Within GGA-PBE, the (11-20) surface of Ga2AlP3 (space group P3m1) (3.9 Å film) is found to have a surface energy of 0.6 J/m².
Within PBE+D3(BJ), a sheet of In₆Se₅S (space group Cm) (1 monolayer) (remark: doubtful) is found to have an electron affinity of 4.3 eV.